intermetallic Hf<sub>2</sub>Nb [P-3m1] | DFT (PBE) | DOS within ~0.2 eV of E<sub>F</sub> 0.966 states/eV per atom
ordered Ta<sub>0.5</sub>Nb<sub>0.5</sub>As [Pmm2] | optB88-vdW | DOS within ~0.2 eV of E<sub>F</sub> 0.184 states/eV per atom
delafossite PtCoO<sub>2</sub>, -4.5% strain applied along the [11-20] axis | DFT (PBEsol) | DOS within ~0.2 eV of E<sub>F</sub> 0.224 states/eV per atom | uniaxial tensile stress (negative in compression) -14.98 GPa
zirconium indium sulfide Zr<sub>2</sub>InS<sub>3</sub> [P-3m1], under 1.5 GPa | revPBE | DOS within ~0.2 eV of E<sub>F</sub> 0.461 states/eV per atom
IrPtGeSi [Pmn21] | LAK | DOS within ~0.2 eV of E<sub>F</sub> 0.126 states/eV per atom
ZrCo2NiGe4 [Pm] | DFT (PBE) | DOS within ~0.2 eV of E<sub>F</sub> 0.599 states/eV per atom
barium lanthanum titanium oxide BaLaTi<sub>2</sub>O<sub>6</sub> [Fm-3m], shear strain of +2.25% between the [001] and [110] directions | DFT-LDA | DOS within ~0.2 eV of E<sub>F</sub> 0.244 states/eV per atom | strain-induced change in total energy 1.955 meV atom⁻¹ | shear component of the stress tensor 2.321 GPa
intermetallic TiW<sub>4</sub> [C2/m] | MS2 | DOS within ~0.2 eV of E<sub>F</sub> 0.628 states/eV per atom
hafnium palladium silicide HfPdSi<sub>4</sub> [F222], under 20 GPa | DFT (PBEsol) | DOS within ~0.2 eV of E<sub>F</sub> 0.454 states/eV per atom
intermetallic Fe<sub>2</sub>CoMn [R3m], under biaxial strain of -1% in the (0001) plane | DFT (PBE) (remark: doubtful) | DOS within ~0.2 eV of E<sub>F</sub> 1.453 states/eV per atom | mean Fermi speed 2.486 10⁵ m/s | spin polarization ratio near the Fermi energy -5.38 % | largest atomic spin magnetic moment 2.080 μ_B | strain-induced change in total energy 2.873 meV atom⁻¹ | mean in-plane stress (negative in compression) -3.980 GPa
lead niobium tin oxide Pb<sub>2</sub>NbSnO<sub>6</sub> [I4mm] | DFT (PBE) | DOS within ~0.2 eV of E<sub>F</sub> 0.474 states/eV per atom
copper zirconium phosphide Cu<sub>2</sub>ZrP<sub>2</sub> [P-3m1], under biaxial strain of +0.8% in the (0001) plane | DFT (PBEsol) | DOS within ~0.2 eV of E<sub>F</sub> 0.139 states/eV per atom | strain-induced change in total energy 1.506 meV atom⁻¹ | mean in-plane stress (negative in compression) 2.161 GPa
Mg4TlSb [R-3m] | r2SCAN meta-GGA | DOS within ~0.2 eV of E<sub>F</sub> 0.190 states/eV per atom
TaW2Mo2C5 [P3m1] | DFT (PBE) | DOS within ~0.2 eV of E<sub>F</sub> 0.287 states/eV per atom
intermetallic Ag<sub>2</sub>In<sub>4</sub>Sn [I4mm] | DFT (PBE) | DOS within ~0.2 eV of E<sub>F</sub> 0.431 states/eV per atom
A7 Sb, under uniaxial strain of +1% in the [11-20] direction, other dimensions fixed | PBEsol+SOC (remark: doubtful) | DOS within ~0.2 eV of E<sub>F</sub> 0.079 states/eV per atom